crystal & system & functional & remark & binding energy offset of the hafnium 4f7/2 photoemission peak from the substrate's own peak [eV] & Hf 4f7/2 BE shift from the substrate line (initial-state part only) [eV] & screening component of the substrate-referenced hafnium 4f7/2 binding-energy shift [eV] \\
\hline
monoclinic HfO$_{2}$($\bar{1}$11) hydroxylated to 2.3 bridged and 2.3 terminal OH groups/nm² & surface Hf atom (bonded to 6 O, and to N of the adsorbate; 1.8 Å below the adsorbate-free surface's top heavy atom; one of 2 alike) beside the adsorbed product of the step O-Hf(NMe2)3* + O → O-Hf(NMe2)2(NMeCH2)* + OH (earlier: Hf(NMe2)4 binds at O-H and loses NMe2 as HNMe2), adsorption density 0.76 nm⁻² & r2SCAN ΔSCF on r2SCAN+rVV10 geometries & its lab check passed, but had no case like this; the product may have lower forms; less sure for a transition metal in a compound & -0.08 & -0.01 & -0.07 \\